Calculated properties

TlYO3 (space group Ibca) by the Wannier-Mott model (on r2SCAN's masses and permittivity) -> binding energy of the exciton by the Wannier-Mott model 0.129 eV, radius of the exciton by the Wannier-Mott model 11.1 Å